Calculated properties

Calculations on Al2NP in No. 8 with DFT-PBEsol yield a mean electron mass of 0.25 m_e.

Calculations on MoHfO5 in No. 6 with PET-OMAD-S+D3(BJ) (machine-learned potential) yield a volume of 13 Å³/atom.

With MACE-MPA-0 (machine-learned potential), we obtain for Bi2Co3Cr3 in No. 187 a bulk modulus of 52 GPa.

Calculations on Al2Zn5Co6 in No. 194 with DFT-PBE yield a volume of 13 Å³/atom.